Simulation summary

1. WMoSb2 (P-6m2), (11-20) surface, 3.6 Å film: GGA-PBE mean density of states in a window of roughly ±0.2 eV centred on E_F 1.732 states/eV per atom
2. C1 Si3(11-20) surface (#160), d_slab = 8.2 Å: LDA mean density of states in a window of roughly ±0.2 eV centred on E_F 0.294 states/eV per atom
3. Nb1 W1(010) surface (#65), d_slab = 9.1 Å: r²SCAN mean density of states in a window of roughly ±0.2 eV centred on E_F 0.788 states/eV per atom
4. In5 Mg1(10-10) surface (#189), d_slab = 5.0 Å: GGA-PBE (remark: doubtful: the k-mesh, or the interpolation on it, may be too coarse) mean density of states in a window of roughly ±0.2 eV centred on E_F 0.729 states/eV per atom
5. WAlN2 (P3m1): GGA-PBEsol mean density of states in a window of roughly ±0.2 eV centred on E_F 0.664 states/eV per atom, average v_F 2.457 10⁵ m/s, polycrystalline shear modulus in the Voigt-Reuss-Hill approximation 103.0 GPa, E_VRH 272.3 GPa, second-order elastic constant C11 389.0 GPa, second-order elastic constant C12 159.8 GPa
6. hcp elemental thallium(11-20) surface, d_slab = 10.3 Å: r²SCAN (remark: doubtful) mean density of states in a window of roughly ±0.2 eV centred on E_F 0.522 states/eV per atom
7. copper (Cu): r2SCAN+D3(BJ) mean density of states in a window of roughly ±0.2 eV centred on E_F 0.283 states/eV per atom, average v_F 11.52 10⁵ m/s
8. bcc quicksilver: WC mean density of states in a window of roughly ±0.2 eV centred on E_F 0.240 states/eV per atom, average v_F 12.31 10⁵ m/s
9. Mo2C (Pbcn), (010) surface, 6.1 Å film: GGA-PBEsol mean density of states in a window of roughly ±0.2 eV centred on E_F 0.772 states/eV per atom
10. ordered W0.5Mo0.5Si2(100) surface (#12), d_slab = 11.7 Å: LDA mean density of states in a window of roughly ±0.2 eV centred on E_F 0.402 states/eV per atom
11. P1 Te2 Ti2 (#166), sheet, 3-layer slab: optB88-vdW mean density of states in a window of roughly ±0.2 eV centred on E_F 0.464 states/eV per atom
12. molybdenum mononitride (MoN) (#139): GGA-PBE mean density of states in a window of roughly ±0.2 eV centred on E_F 0.502 states/eV per atom
13. Li2CaSi (P4/mmm), (110) surface, 10.0 Å film: PW91 (remark: doubtful) mean density of states in a window of roughly ±0.2 eV centred on E_F 0.868 states/eV per atom
14. MnCo (P-6m2), (11-20) surface, 6.1 Å film: GGA-PBEsol (remark: doubtful) mean density of states in a window of roughly ±0.2 eV centred on E_F 1.972 states/eV per atom
15. ordered Hf0.75Zr0.25(11-20) surface (#187), d_slab = 9.6 Å: GGA-PBE (remark: doubtful) mean density of states in a window of roughly ±0.2 eV centred on E_F 0.778 states/eV per atom
16. Mo1 Ta1 W1, (100) film, thickness ≈ 8 Å, indices referred to the ordered cell, Ti substituted for the outermost Mo: GGA-PBEsol mean density of states in a window of roughly ±0.2 eV centred on E_F 1.010 states/eV per atom